Computed values

A sheet of MoSSe (Cm) (1 layer) was studied in DFT-LDA (remark: doubtful), where its electron affinity (EA) equals 3.78 eV. The point defect Si_B in a sheet of boron nitride (+1.6% in-plane biaxial strain, 1 in 16 substituted) was studied in DFT (PBEsol) (remark: doubtful), where its electron affinity (EA) equals 2.90 eV. Within DFT (r2SCAN), the (010) surface of SnPb2Mg3Se6 (C2/m) (6.2 Å film) is found to have an electron affinity (EA) of 3.94 eV. Within DFT-LDA, the (10-10) facet of Sc2AlN3 (scandium aluminum nitride) (P-3m1) (5.4 Å thin film) is found to have an electron affinity (EA) of 3.40 eV. The (100) facet of TiNbO4 (titanium niobium oxide) (P-42_1m) (9.4 Å thin film) was studied in DFT-LDA, where its electron affinity (EA) equals 4.80 eV. The (11-20) facet of rhombohedral perovskite caesium germanium bromide (4.0 Å thin film) was studied in PBE0@PBE, where its electron affinity (EA) equals 2.14 eV. Within DFT (r2SCAN), the (111) facet of Ca2OsH6 (calcium osmium hydride) (Fm-3m) (16.5 Å thin film) is found to have an electron affinity (EA) of 0.82 eV. The point defect V_Te[0] (next to 3 Bi and 3 Ge) in a sheet of GeBiSbTe4 (28 atoms per supercell) was studied in DFT (PBE) (remark: doubtful), where its electron affinity (EA) equals 4.70 eV. Within r²SCAN+rVV10, a (001)-cut slab of silicon dioxide (roughly 7 Å in thickness, outermost O sites occupied by Se) is found to have an electron affinity (EA) of 3.95 eV. Within PBE0@PBE, the (100) facet of Ga3PAs2 (Imm2) (8.0 Å thin film) is found to have an electron affinity (EA) of 3.34 eV. The (010) surface of In3AsSb2 (Imm2) (6.8 Å film) was studied in hybrid DFT (HSE06), where its electron affinity (EA) equals 4.20 eV. Within DFT (PBE), the (001) facet of zirconium titanate (P2/c) (10.2 Å thin film) is found to have an electron affinity (EA) of 3.86 eV. Within revPBE+D3(BJ), a sheet of Bi2Sb2TeSe5 is found to have an electron affinity (EA) of 4.91 eV. The (100) facet of lead disulfide (I4/mcm) (6.1 Å thin film) was studied in DFT (PBEsol), where its electron affinity (EA) equals 4.77 eV. Within DFT (PBE), the (11-20) surface of Ga2Al2P3As (R3m) (7.9 Å film) is found to have an electron affinity (EA) of 4.17 eV. The (001) facet of SnGeO4 (P2_1/c) (7.6 Å thin film) was studied in DFT (PBEsol), where its electron affinity (EA) equals 6.25 eV. The (11-20) facet of LaLuCO (R3m) (7.1 Å thin film) was studied in DFT (PBEsol), where its electron affinity (EA) equals 2.01 eV. A sheet of Sb4S3Te3 (C2/m) (1 layer) was studied in HSE06@PBE, where its electron affinity (EA) equals 4.35 eV. Within r²SCAN+D3(BJ), the (001) surface of RbBiO2 (C2/c) (5.0 Å film) is found to have an electron affinity (EA) of 1.85 eV. Within HSE06@PBE, the (100) facet of aluminium tantalate (I-4m2) (5.7 Å thin film) is found to have an electron affinity (EA) of 3.46 eV. The (110) facet of Mg3ZnO4 (magnesium zinc oxide) (P4/mmm) (8.5 Å thin film) was studied in DFT (PBEsol), where its electron affinity (EA) equals 2.40 eV. A sheet of As2Se3 (P21/c) (2 layers) was studied in PBE+D3(BJ), where its electron affinity (EA) equals 3.98 eV. Within DFT (PBEsol), the (100) facet of ZrOSe (P4/nmm) (7.3 Å thin film) is found to have an electron affinity (EA) of 3.94 eV. Within HSE06@PBE, a free-standing 2D crystal of Bi2Sb2Se3Te3 (Pm) (number of layers: 1) (remark: doubtful) is found to have an electron affinity (EA) of 4.14 eV. Within DFT-LDA, the (100) facet of hafnium titanate (P-42_1m) (9.3 Å thin film) is found to have an electron affinity (EA) of 4.84 eV. A sheet of δ-GaSe (P63mc) (2 layers) was studied in rev-vdW-DF2, where its electron affinity (EA) equals 4.33 eV. Measurements on GaSe (phase not stated) find an electron affinity of 3.35 eV. The (10-10) facet of hexagonal diamond (carbon) (H-terminated 4.4 Å slab) was studied in PBE0@PBE, where its electron affinity (EA) equals 0.50 eV. Within HSE06@PBE, the (001) facet of rock-salt rubidium fluoride (8.4 Å thin film) is found to have an electron affinity (EA) of 0.68 eV. A free-standing 2D crystal of WSSe was studied in DFT (PBEsol) (remark: doubtful), where its electron affinity (EA) equals 4.00 eV. Within WC, a free-standing 2D crystal of chromium silicon tritelluride is found to have an electron affinity (EA) of 4.51 eV. Within hybrid DFT (HSE06), the (0001) surface of hexagonal Na3Bi (P63/mmc) (4.8 Å film) is found to have an electron affinity (EA) of 2.40 eV. Within DFT (r2SCAN), the (11-20) facet of CuPt-type GaInAs2 (8.3 Å thin film) is found to have an electron affinity (EA) of 3.84 eV.